compound  system  method  remark  O K-edge XANES peak height (absolute cross section, peak 1 of 4) [Mb]  maximum cross-section σ_max of O K-edge absorption peak 2 of 4 [Mb]  O K-edge XAS peak height (absolute cross section, 3rd of 4 peaks) [Mb]  photoabsorption cross-section σ at O K-edge peak 4 of 4 [Mb]
amorphous InGaZnO4  O atom (neighbours Ga at 1.86 Å (which has 4 O), In at 2.09 Å (5 O), In at 2.14 Å (6 O)), defect-free, quenched sample 8, 1 eV broadening, energy scale calibrated to ZnO's measured peak  LAK with a full core hole on r2SCAN geometries  not checked against measurements; a learned potential made the glass  0.75  1.10  0.53  0.38